DFT results

compound  case  method  remark  Fermi level, counted upwards from the conduction band minimum, at which the ion takes two electrons and parts into a neutral O vacancy and a distant ion (charge +1) [eV]
F on O's site in amorphous In-Ga-Zn oxide (In:Ga:Zn = 10:1:1)  mean over sites  HISS  a learned potential made the glass; not checked against measurements; the sites that gave a value needn't be typical; some of the neutral vacancies are shallow in r2SCAN, and may ionise in a larger cell  0.61